cubic PdSr2 (space group #225) / LDA (remark: without LO-TO splitting) / highest optical phonon frequency at Γ: 134 1/cm